Computed values

DFT-PBEsol predicts that Fe2TeSeS2 (space group Pm) has a theoretical energy gap of 0.00 eV.